Simulation summary

GaSi31O64 (C2) was studied in r2SCAN meta-GGA, where its atomic volume equals 14 Å3/atom.

Sr8Sb4OF2 (I4/mmm) was studied in r²SCAN+rVV10, where its atomic volume equals 29 Å3/atom.

Al2MgAs2 (R-3m) was studied in r2SCAN meta-GGA, where its atomic volume equals 21 Å3/atom.

Within HSE06 hybrid DFT, Bi2Ba2O5 (P21/c) is found to have an atomic volume of 19 Å3/atom.